Crystal & Space group & Case & Functional & Result \\
\hline
MgCo2P2 & Fmmm, #69 & - & LDA (VWN) & density of states N(E) averaged over approximately EF ± 0.4 eV 0.555 states/eV per atom \\
Hf3FeCo8 & R3m, #160 & neutral cobalt-on-hafnium antisite defect (next to 12 Co, 1 Fe and 3 Hf), 36-atom cell & r2SCAN & density of states N(E) averaged over approximately EF ± 0.4 eV 0.878 states/eV per atom; electron spin polarization in an energy window around EF -52.63 %; total spin magnetic moment of the cell 42.78 μB; highest spin magnetic moment among all atomic sites 3.155 μB \\